{"compound": "trigonal MoZrSnSe6", "space_group": "P312, No. 149", "method": "r2SCAN+rVV10", "B0 [GPa]": 36}